| Compound | Case | Functional | Remark | ⁶⁷Zn NMR quadrupolar coupling parameter C_Q [MHz] |
|---|---|---|---|---|
| amorphous In-Ga-Zn-O (In:Ga:Zn = 2:3:1) | Zn atom (bonded to 4 O at 1.94 to 2.05 Å), quenched, defect-free, sample ID 1 | r2SCAN with semicore states | such values missed their lab check; a learned potential made the glass | 31.8 |